First-principles data

When an unsupported Ø 0.98 nm nanowire with [100] axial orientation, made of Rh (space group Fm-3m) (21 atoms per unit cell) is calculated with PBEsol on rescaled r2SCAN geometries (remark: not checked against measurements), the excess energy with respect to bulk at 0 K is 1.051 eV atom⁻¹ and the energy relative to bulk, normalised to the nominal surface area (T = 0 K) is 3.05 J/m².
When a free-standing (110) slab, 2.26 nm thick, of CuAl2 (space group I4/mcm) (21 atomic planes thick, aluminum outermost on each side, initially 1.35 Å from the aluminum plane beneath) is calculated with PBEsol on rescaled r2SCAN geometries (remark: not checked against measurements), the E − E_bulk per atom (0 K, μ of excess atoms set to that of metallic Al) is 0.095 eV atom⁻¹ and the E_excess/A_nominal at 0 K (surplus atoms vs. metallic Al) is 1.19 J/m².
When a free-standing 2.96 nm thick (100) film of TiN (space group Fm-3m) (14 atomic layers) is calculated with DFT-r2SCAN (remark: not checked against measurements), the excess energy with respect to bulk at 0 K is 0.059 eV atom⁻¹ and the energy relative to bulk, normalised to the nominal surface area (T = 0 K) is 1.47 J/m².
When an unsupported Ø 1.21 nm nanowire with [2-1-10] axial orientation, made of WC (space group P-6m2) (wire stoichiometry W16C16, 32 atoms in the 1D unit cell) is calculated with RPBE on rescaled r2SCAN geometries (remark: not checked against measurements), the excess energy with respect to bulk at 0 K is 0.817 eV atom⁻¹ and the energy relative to bulk, normalised to the nominal surface area (T = 0 K) is 3.73 J/m².
When a free-standing (11-20) slab, 0.65 nm thick, of MoP (space group P-6m2) (4 monolayers) is calculated with DFT-r2SCAN (remark: not checked against measurements), the excess energy with respect to bulk at 0 K is 0.698 eV atom⁻¹ and the energy relative to bulk, normalised to the nominal surface area (T = 0 K) is 2.51 J/m².
We ran DFT-r2SCAN on a free-standing (110) slab, 0.42 nm thick, of IrAl (space group Pm-3m) (2 monolayers) (remark: not checked against measurements) and found that its excess energy with respect to bulk at 0 K is 0.943 eV atom⁻¹ and its energy relative to bulk, normalised to the nominal surface area (T = 0 K) is 2.38 J/m².
We ran PBEsol on rescaled r2SCAN geometries on a free-standing (010) slab, 1.85 nm thick, of TiSi2 (space group Fddd) (thickness of 27 atomic layers, both outermost layers Si, each 0.72 Å from the subsurface Ti layer as cut, lattice parameters ordered a < b < c) (remark: not checked against measurements) and found that its excess energy with respect to bulk at 0 K is 0.204 eV atom⁻¹ and its energy relative to bulk, normalised to the nominal surface area (T = 0 K) is 2.18 J/m².
We ran r2SCAN on rescaled PBEsol geometries on a free-standing (0001) slab, 0.79 nm thick, of Co (space group P63/mmc) (4 monolayers) (remark: not checked against measurements) and found that its excess energy with respect to bulk at 0 K is 0.358 eV atom⁻¹ and its energy relative to bulk, normalised to the nominal surface area (T = 0 K) is 2.16 J/m².
When a free-standing (100) slab, 1.73 nm thick, of Mo (space group Im-3m) (11 monolayers) is calculated with RPBE on rescaled r2SCAN geometries (remark: not checked against measurements), the excess energy with respect to bulk at 0 K is 0.346 eV atom⁻¹ and the energy relative to bulk, normalised to the nominal surface area (T = 0 K) is 3.02 J/m².
When a free-standing (100) slab, 0.44 nm thick, of CoSi (space group P213) (8 layers of atoms, each face ending in cobalt and silicon, cut 1.32 Å above the Co/Si layer beneath) is calculated with DFT-r2SCAN (remark: not checked against measurements; magnetic here, unlike the bulk, perhaps spuriously), the excess energy with respect to bulk at 0 K is 0.755 eV atom⁻¹ and the energy relative to bulk, normalised to the nominal surface area (T = 0 K) is 2.52 J/m².
We ran PBEsol on rescaled r2SCAN geometries on a free-standing 0.47 nm diameter [110] nanowire of NiSi2 (space group Fm-3m) (5 atoms per repeat, as Ni2Si3) (remark: not checked against measurements) and found that its E − E_bulk per atom (0 K, μ of excess atoms set to that of metallic Ni) is 1.269 eV atom⁻¹ and its E_excess/A_nominal at 0 K (surplus atoms vs. metallic Ni) is 1.82 J/m².
We ran DFT-r2SCAN on a free-standing 1.2 nm diameter [110] nanowire of RhAl (space group Pm-3m) (36 atoms per repeat, as Al18Rh18) (remark: not checked against measurements) and found that its excess energy with respect to bulk at 0 K is 0.703 eV atom⁻¹ and its energy relative to bulk, normalised to the nominal surface area (T = 0 K) is 2.56 J/m².
We ran PBEsol on rescaled r2SCAN geometries on a free-standing (001) slab, 0.6 nm thick, of PtSi (space group Pnma) (8-atomic-layer slab, Si-terminated on both sides, unrelaxed spacing of 0.66 Å to the subsurface Pt layer) (remark: not checked against measurements) and found that its excess energy with respect to bulk at 0 K is 0.533 eV atom⁻¹ and its energy relative to bulk, normalised to the nominal surface area (T = 0 K) is 1.70 J/m².
When an unsupported Ø 0.59 nm nanowire with [001] axial orientation, made of IrSi (space group Pnma) (wire stoichiometry Ir6Si6, 12 atoms in the 1D unit cell) is calculated with RPBE on rescaled r2SCAN geometries (remark: not checked against measurements; partly reconstructed from the ideal cut), the excess energy with respect to bulk at 0 K is 1.254 eV atom⁻¹ and the energy relative to bulk, normalised to the nominal surface area (T = 0 K) is 2.04 J/m².
We ran DFT-PBEsol on a free-standing (111) slab, 0.23 nm thick, of Pt (space group Fm-3m) (number of atomic layers N = 1) (remark: not checked against measurements) and found that its excess energy with respect to bulk at 0 K is 1.460 eV atom⁻¹ and its energy relative to bulk, normalised to the nominal surface area (T = 0 K) is 1.76 J/m².
We ran DFT-r2SCAN on a free-standing 0.41 nm thick (100) film of Ag (space group Fm-3m) (2 atomic layers) (remark: not checked against measurements) and found that its excess energy with respect to bulk at 0 K is 0.544 eV atom⁻¹ and its energy relative to bulk, normalised to the nominal surface area (T = 0 K) is 1.03 J/m².
We ran DFT-PBEsol on a free-standing 3.02 nm thick (111) film of CoAl (space group Pm-3m) (37 atomic layers, both faces Al-terminated) (remark: not checked against measurements) and found that its E − E_bulk per atom (0 K, μ of excess atoms set to that of metallic Al) is 0.092 eV atom⁻¹ and its E_excess/A_nominal at 0 K (surplus atoms vs. metallic Al) is 1.97 J/m².
We ran RPBE on rescaled r2SCAN geometries on a free-standing 0.55 nm diameter [110] nanowire of Mo2N (space group I41/amd) (12 atoms per repeat, as Mo8N4) (remark: not checked against measurements; partly reconstructed from the ideal cut) and found that its excess energy with respect to bulk at 0 K is 1.197 eV atom⁻¹ and its energy relative to bulk, normalised to the nominal surface area (T = 0 K) is 2.18 J/m².
We ran DFT-r2SCAN on an unsupported Ø 2.35 nm nanowire with [100] axial orientation, made of Al (space group Fm-3m) (109 atoms per unit cell) (remark: not checked against measurements) and found that its excess energy with respect to bulk at 0 K is 0.199 eV atom⁻¹ and its energy relative to bulk, normalised to the nominal surface area (T = 0 K) is 1.18 J/m².
We ran PBEsol on rescaled r2SCAN geometries on an unsupported Ø 0.8 nm nanowire with [2-1-10] axial orientation, made of Ru (space group P63/mmc) (10 atoms per unit cell) (remark: not checked against measurements) and found that its excess energy with respect to bulk at 0 K is 1.498 eV atom⁻¹ and its energy relative to bulk, normalised to the nominal surface area (T = 0 K) is 3.58 J/m².
We ran DFT-r2SCAN on an unsupported Ø 0.44 nm nanowire with [100] axial orientation, made of NbAs (space group I41md) (wire stoichiometry NbAs2, 3 atoms in the 1D unit cell) (remark: not checked against measurements; magnetic here, unlike the bulk, perhaps spuriously) and found that its per-atom excess energy E_exc vs. bulk (0 K, extra atoms vs. grey As) is 1.390 eV atom⁻¹ and its excess energy normalised to nominal surface area (T = 0 K, μ of extra atoms taken from grey As) is 1.39 J/m².
We ran PBEsol on rescaled r2SCAN geometries on a free-standing (100) slab, 1.24 nm thick, of CoSi2 (space group Fm-3m) (9 atomic planes thick, silicon outermost on each side) (remark: not checked against measurements) and found that its energy per atom relative to the bulk crystal at 0 K (excess atoms referenced to diamond-structure Si) is 0.226 eV atom⁻¹ and its nominal-area surface energy γ (0 K, excess atoms at the chemical potential of bulk Si in the diamond structure) is 1.80 J/m².
When a free-standing 1.16 nm thick (100) film of TaP (space group I41md) (7 atomic layers) is calculated with DFT-r2SCAN (remark: not checked against measurements; magnetic here, unlike the bulk, perhaps spuriously), the excess energy with respect to bulk at 0 K is 0.493 eV atom⁻¹ and the energy relative to bulk, normalised to the nominal surface area (T = 0 K) is 2.92 J/m².
We ran PBEsol on rescaled r2SCAN geometries on a free-standing (0001) slab, 1.08 nm thick, of Os (space group P63/mmc) (5 monolayers) (remark: not checked against measurements) and found that its excess energy with respect to bulk at 0 K is 0.553 eV atom⁻¹ and its energy relative to bulk, normalised to the nominal surface area (T = 0 K) is 3.43 J/m².
When a free-standing (10-10) slab, 0.35 nm thick, of VSi2 (space group P6222) (5 atomic planes thick, silicon outermost on each side, initially 0.64 Å from the silicon plane beneath) is calculated with PBEsol on rescaled r2SCAN geometries (remark: not checked against measurements), the energy per atom relative to the bulk crystal at 0 K (excess atoms referenced to diamond-structure Si) is 0.813 eV atom⁻¹ and the nominal-area surface energy γ (0 K, excess atoms at the chemical potential of bulk Si in the diamond structure) is 1.82 J/m².
When a free-standing (110) slab, 0.43 nm thick, of Al3Sc (space group Pm-3m) (3 atomic planes thick, aluminum outermost on each side) is calculated with RPBE on rescaled r2SCAN geometries (remark: not checked against measurements), the E − E_bulk per atom (0 K, μ of excess atoms set to that of metallic Al) is 0.578 eV atom⁻¹ and the E_excess/A_nominal at 0 K (surplus atoms vs. metallic Al) is 1.15 J/m².
When a free-standing 2.32 nm thick (110) film of RuAl (space group Pm-3m) (11 atomic layers) is calculated with RPBE on rescaled r2SCAN geometries (remark: not checked against measurements), the excess energy with respect to bulk at 0 K is 0.151 eV atom⁻¹ and the energy relative to bulk, normalised to the nominal surface area (T = 0 K) is 2.07 J/m².
When a free-standing 0.79 nm thick (101) film of Al3Ti (space group I4/mmm) (D022 structure, 9 atomic layers, both faces Al-terminated and cut 0.87 Å above the next Al layer) is calculated with RPBE on rescaled r2SCAN geometries (remark: not checked against measurements), the E − E_bulk per atom (0 K, μ of excess atoms set to that of metallic Al) is 0.365 eV atom⁻¹ and the E_excess/A_nominal at 0 K (surplus atoms vs. metallic Al) is 1.43 J/m².
We ran PBEsol on rescaled r2SCAN geometries on a free-standing 2.27 nm thick (111) film of Cu (space group Fm-3m) (11 atomic layers) (remark: not checked against measurements) and found that its excess energy with respect to bulk at 0 K is 0.100 eV atom⁻¹ and its energy relative to bulk, normalised to the nominal surface area (T = 0 K) is 1.61 J/m².
When an unsupported Ø 0.63 nm nanowire with [100] axial orientation, made of ZrN (space group Fm-3m) (wire stoichiometry Zr6N6, 12 atoms in the 1D unit cell) is calculated with PBEsol on rescaled r2SCAN geometries (remark: not checked against measurements), the excess energy with respect to bulk at 0 K is 0.974 eV atom⁻¹ and the energy relative to bulk, normalised to the nominal surface area (T = 0 K) is 2.08 J/m².
We ran RPBE on rescaled r2SCAN geometries on a free-standing (100) slab, 0.62 nm thick, of Au (space group Fm-3m) (3 monolayers) (remark: not checked against measurements) and found that its excess energy with respect to bulk at 0 K is 0.248 eV atom⁻¹ and its energy relative to bulk, normalised to the nominal surface area (T = 0 K) is 0.68 J/m².
We ran DFT-r2SCAN on a free-standing (110) slab, 0.22 nm thick, of W (space group Im-3m) (number of atomic layers N = 1) (remark: not checked against measurements) and found that its excess energy with respect to bulk at 0 K is 3.575 eV atom⁻¹ and its energy relative to bulk, normalised to the nominal surface area (T = 0 K) is 4.02 J/m².